Computed values

Task: estimate the DFT-PBEsol result for hexagonal NY (P6$_3$/mmc) (strained +3% in shear between [1-100] and [11-20]) (remark: doubtful).
Answer: mean electronic dielectric constant ε$_∞$ 7.654 and direction-averaged n(0) 2.767

Task: estimate the DFT (r2SCAN) result for monoclinic Bi$_3$SSe$_2$Te$_3$Tl$_3$ (Cm).
Answer: cell volume per atom 32.4 Å³ per atom

Q: What does r2SCAN+SOC give for ZrMoSi2 (P21/m)?
A: The cell volume per atom is 15.8 Å³ per atom.

Q: What does DFT (r2SCAN) give for monoclinic Cd$_2$MgO$_4$Zn (Cm)?
A: The ΔE$_f$ is -1.69 eV atom⁻¹.

As measured, CuGaSe2 (chalcopyrite, I-42d) has a band gap of 1.7 eV (direct).
Q: What does hybrid DFT (HSE06) give for CuAu-ordered CuGaSe$_2$?
A: The calculated smallest valence-to-conduction band gap at the same k-point is 0.968 eV.

Task: estimate the DFT (r2SCAN) result for Ge4Si3C (Pm) (-2.4% biaxial strain in the (100) plane).
Answer: a 6.533 Å, b 3.642 Å, cell parameter along the c axis 6.368 Å, mass density 4.472 g/cm3, average distance from each atom to its closest neighbor 2.172 Å and distance from silicon to the closest atom in its first coordination shell 1.991 Å

Task: estimate the DFT-PBEsol result for Cd6S3Se2Te (P3m1).
Answer: bulk modulus B$_0$ 53 GPa

Q: What does DD-RSH-CAM give for triclinic Al$_3$Ba$_2$GaO$_8$ (P1)?
A: The calculated band gap E$_g$ is 7.57 eV.

Task: estimate the PET-MAD-S 1.6 (machine-learned potential) result for tetragonal Cu$_8$Ru (I4/mmm) (external pressure of 12 GPa) (remark: without LO-TO splitting).
Answer: top zone-centre optical mode 266 cm^-1

Q: What does GW (G0W0@PBE) give for tetragonal GeO$_4$Ti (I-4m2) (+2.4% biaxial strain parallel to (001))?
A: The calculated smallest valence-to-conduction band gap at the same k-point is 4.376 eV.

Q: What does evGW@r2SCAN give for K2ZnPbO4 (P2/m)?
A: The calculated smallest valence-to-conduction band gap at the same k-point is 3.316 eV.

Q: What does HISS+SOC give for AgCuTl2Te4 (I-4, #82) (lattice fixed to that of AgCuIn2Te4) (remark: doubtful: so small a gap may close between the k-points)?
A: The calculated band gap E$_g$ is 0.09 eV.